{"formula": "LaCoN3", "sg": "C2/m", "case": "(010) surface, 4.0 Å film", "xc": "BLYP", "ionization potential [eV]": 2.86}
{"formula": "Ag2CdSnS3Se", "sg": "Cm", "xc": "DFT (LDA)", "enthalpy of formation [eV/atom]": -0.37}
{"formula": "La8As5P", "sg": "#82", "case": "neutral lanthanum vacancy defect (3-fold site), 28-atom cell", "xc": "DFT (r2SCAN)", "average DOS within approximately ±0.4 eV of the Fermi level [states/eV per atom]": 0.769}
{"formula": "TiZrN", "sg": "#12", "case": "(0 1 0) surface plane, 7.9 Å film", "xc": "HSEsol", "work function Φ [eV]": 3.08}
{"formula": "NbVO4", "sg": "#60", "case": "nickel on the vanadium site, 1 in 8", "xc": "hybrid DFT (HSE06)", "ΔE_sub [eV]": 3.35}
{"formula": "PdRhSc2", "sg": "#123", "case": "(1 1 0) surface plane, 9.0 Å film", "xc": "DFT (r2SCAN)", "average DOS within approximately ±0.2 eV of the Fermi level [states/eV per atom]": 0.658}
{"formula": "In2Cu2Pd2TiZr", "sg": "#115", "case": "scandium on the zirconium site, 1 in 4", "xc": "N12", "average DOS within approximately ±0.4 eV of the Fermi level [states/eV per atom]": 0.510}
{"formula": "GaTi2C", "sg": "#160", "case": "(11-20) surface plane, 4.6 Å film", "xc": "hybrid DFT (HSE06)", "average DOS within approximately ±0.2 eV of the Fermi level [states/eV per atom]": 0.529}
{"formula": "Sr4Pd4Au4As4BiSb3", "sg": "I4mm", "xc": "hybrid DFT (HSE06)", "calculated bandgap energy [eV]": 0.00}
{"formula": "Ni5PdFe6", "sg": "#65", "case": "(0 1 0) surface plane, 15.9 Å film", "xc": "DFT (PBEsol)", "work function Φ [eV]": 4.73}
{"formula": "WTa4C2N3", "sg": "#156", "xc": "optB86b-vdW", "average DOS within approximately ±0.4 eV of the Fermi level [states/eV per atom]": 0.294}
{"formula": "LaAsTe", "sg": "#62", "xc": "WC", "remark": "doubtful: it includes the strain energy of another functional's geometry", "enthalpy of formation [eV/atom]": -1.33}
{"formula": "Ga2In2Mg7", "sg": "#12", "case": "lead on the indium site, 1 in 6", "xc": "rev-vdW-DF2", "remark": "doubtful: it includes the strain energy of another functional's geometry", "ΔE_sub [eV]": 0.18}
{"formula": "La8AuZn2", "sg": "C2/m", "case": "(100) surface, 9.0 Å film", "xc": "r2SCAN+D3(BJ)", "specific surface energy [J/m²]": 1.10}
{"formula": "Ta2NbV2C5", "sg": "#139", "case": "(1 1 0) surface plane, 6.5 Å film", "xc": "r2SCAN+SOC", "calculated bandgap energy [eV]": 0.00}
{"formula": "C15 LuRh2", "sg": "Fd-3m", "xc": "optB88-vdW", "average DOS within approximately ±0.4 eV of the Fermi level [states/eV per atom]": 0.721}
{"formula": "Ti5Ga2C3", "sg": "R-3m", "case": "Zn substituting for Ga, 1 in 8", "xc": "vdW-DF2", "average DOS within approximately ±0.4 eV of the Fermi level [states/eV per atom]": 0.411}
{"formula": "PtHgCl6", "sg": "#12", "case": "sheet, 3 layers", "xc": "SCAN+rVV10", "E_vac − E_CBM [eV]": 5.41}
{"formula": "AuKCl2", "sg": "#194", "case": "(11-20) surface plane, 5.0 Å film", "xc": "WC", "remark": "doubtful: it includes the strain energy of another functional's geometry", "specific surface energy [J/m²]": 0.12}
{"formula": "Zn2Ga2Al3", "sg": "C2/m", "case": "(100) surface, 5.7 Å film", "xc": "DFT (r2SCAN)", "remark": "doubtful", "average DOS within approximately ±0.2 eV of the Fermi level [states/eV per atom]": 0.303}
{"formula": "Cu7Ag", "sg": "#123", "case": "(1 1 0) surface plane, 5.5 Å film", "xc": "DFT (r2SCAN)", "specific surface energy [J/m²]": 1.52}
{"formula": "AlGa2InSb4", "sg": "#111", "case": "neutral indium vacancy defect, 32-atom cell", "xc": "r2SCAN+D4", "calculated largest energy gap near the Fermi level [eV]": 0.359, "calculated energy of the lowest unoccupied state relative to the highest occupied state [eV]": 0.000}
{"formula": "Zn2ZrSc", "sg": "#123", "case": "neutral antisite scandium on the zinc sublattice, 32-atom cell, from the pure elements", "xc": "DFT (PBEsol)", "E_form [eV]": 1.51}
{"formula": "Al3InAs3Sb", "sg": "#156", "case": "(11-20) surface plane, 8.3 Å film", "xc": "GAM", "ionization potential [eV]": 4.97}